DFT results

PBEsol predicts that a neutral Sn vacancy defect in L12 lanthanum tristannide (space group Pm-3m) (32-atom supercell, La-rich conditions) has an E_f of 0.04 eV.
PET-MAD-S 1.6 (machine-learned potential) gives a neutral interstitial H atom in WC-type tantalum monocarbide (36-atom supercell, Ta-rich conditions) an E_f of -0.45 eV.
AM05 predicts that a neutral In antisite on the Ga site (site 2 of 2) in InGa2P3 (space group P6_3mc) (vs. pure elements, 36 atoms/cell) (remark: doubtful: it includes the strain energy of another functional's geometry) has an E_f of 0.33 eV.
PBE+D3(BJ) gives a neutral Mg vacancy defect in Li2Mg (space group Cmcm) (36-atom supercell, Li-rich conditions) (remark: doubtful: it includes the strain energy of another functional's geometry) an E_f of 0.76 eV.
PET-OMat-S (machine-learned potential) predicts that a neutral Li interstitial in YAlO3 (space group R3) (40-atom cell, from the pure elements) has an E_f of -0.80 eV.
PET-OMAD-S (machine-learned potential) predicts that a neutral Sc-on-Y antisite (site 3 of 3) in YScN2 (space group Cm) (36-atom cell, from the pure elements) has an E_f of -0.35 eV.
r2SCAN+rVV10 gives a neutral interstitial Li atom in Na7Al3O8 (space group P-1) (vs. pure elements, 36 atoms/cell) an E_f of 1.31 eV.
MACE-MPA-0 (machine-learned potential) predicts that a neutral interstitial H atom in beta-germanium(IV) nitride (space group P6_3/m) (28-atom supercell, N-rich conditions) has an E_f of -0.22 eV.
PBE gives a neutral Mg vacancy (site 5 of 7) in Mg14HfSn (space group Amm2) (32-atom cell, from the pure elements) an E_f of 0.96 eV.
MACE-MPA-0+D3(BJ) (machine-learned potential) gives a neutral Cd vacancy defect in zincblende cadmium(II) sulfide (32-atom supercell, Cd-rich conditions) an E_f of 2.69 eV.
PBE gives a neutral As vacancy defect (next to 1 Al and 3 Ga) in Ga4AlAs5 (space group I-4) (vs. pure elements, 30 atoms/cell) an E_f of 3.33 eV.
PBEsol gives a neutral Ag vacancy defect in AgCuAl2 (space group P2/m) (vs. pure elements, 32 atoms/cell) (remark: doubtful: it includes the strain energy of another functional's geometry) an E_f of 0.87 eV.
LDA predicts that a neutral Na vacancy defect in NaH (sodium hydride) (space group I4/mmm) (+1% biaxial (001) strain, 32-atom supercell, H-rich conditions) (remark: doubtful: it includes the strain energy of another functional's geometry) has an E_f of 2.81 eV.
PET-MAD-S 1.6 (machine-learned potential) predicts that a neutral Ge vacancy defect in chalcopyrite zinc germanium diarsenide (space group I-42d) (vs. pure elements, 32 atoms/cell) has an E_f of 3.32 eV.
WC predicts that a neutral N vacancy defect in ZrMoN2 (space group P-6m2) (vs. pure elements, 36 atoms/cell) (remark: doubtful: it includes the strain energy of another functional's geometry) has an E_f of 3.10 eV.
LDA gives a neutral Se vacancy defect (site 3 of 3) in Ga4Se3S (space group P3m1) ((0001) biaxial strain ε = -2.4%, 32-atom cell, relative to the pure elements) (remark: doubtful: it includes the strain energy of another functional's geometry) an E_f of 2.65 eV.
rev-vdW-DF2 gives a neutral B interstitial in TiNbB2 (space group Amm2) (28-atom cell, from the pure elements) (remark: doubtful: it includes the strain energy of another functional's geometry) an E_f of 2.06 eV.
GFN1-xTB (tight binding) gives a neutral lattice vacancy in elemental silicon-III (vs. pure elements, 32 atoms/cell) an E_f of 1.33 eV. As measured, Si (Fd-3m) has a vacancy formation energy of 3.6 eV (error 0.5 eV).
PBEsol predicts that a neutral Te vacancy defect in defect chalcopyrite cadmium gallium telluride (vs. pure elements, 35 atoms/cell) has an E_f of 2.06 eV.
PBE+D3 predicts that a neutral native Cd interstitial in MgCd3Zn4O8 (space group Cm) (vs. pure elements, 32 atoms/cell) (remark: doubtful: it includes the strain energy of another functional's geometry) has an E_f of 3.51 eV.
optB88-vdW gives a neutral interstitial C atom in BaPtSi3 (space group I4mm) (vs. pure elements, 25 atoms/cell) (remark: doubtful: it includes the strain energy of another functional's geometry) an E_f of 1.41 eV.
PBEsol predicts that a neutral interstitial H atom in O3-sodium cobalt oxide (space group R-3m) (vs. pure elements, 28 atoms/cell) has an E_f of 1.49 eV.
PBEsol predicts that a neutral N vacancy defect (site 3 of 4) in Sc5AlN6 (space group P2/m) (vs. pure elements, 24 atoms/cell) has an E_f of 3.51 eV.
PBEsol gives a neutral Ga antisite on the As site (next to 4 Al) in GaAl3N2As2 (space group R3m) (vs. pure elements, 32 atoms/cell) an E_f of 1.08 eV.
PBE gives a neutral Ge vacancy defect in Si4C3Ge (space group P-4m2) (vs. pure elements, 32 atoms/cell) (remark: doubtful: it includes the strain energy of another functional's geometry) an E_f of -2.79 eV.
r2SCAN predicts that a neutral Te-on-Cd antisite in CdZnTe2 (space group P-4m2) (32-atom cell, from the pure elements) has an E_f of 2.60 eV.
PET-OMat-S (machine-learned potential) gives a neutral Pb vacancy (next to 4 Ge) in PbSiGe2 (space group P3m1) (32-atom cell, from the pure elements) an E_f of 0.75 eV.
r2SCAN gives a neutral W antisite on the Si site (3-fold site) in WRuSi (space group P31m) (vs. pure elements, 27 atoms/cell) an E_f of 2.21 eV.
PET-OMat-S (machine-learned potential) gives a neutral Ge vacancy defect (site 1 of 3) in Ge3Si5 (space group R3m) (32-atom supercell, Si-rich conditions) an E_f of 3.45 eV.
PBE predicts that a neutral W-on-Al antisite (site 5 of 5) in WMoAl10 (space group P312) (36-atom cell, from the pure elements) has an E_f of 1.08 eV.
r2SCAN+D4 predicts that a neutral B vacancy defect (site 4 of 5) in Al3B5N8 (space group Cm) (vs. pure elements, 32 atoms/cell) (remark: doubtful: it includes the strain energy of another functional's geometry) has an E_f of 7.05 eV.
LDA gives a neutral Si-on-Pt antisite in BaPtSi (space group P213) (24-atom cell, from the pure elements) (remark: doubtful: it includes the strain energy of another functional's geometry) an E_f of 1.87 eV.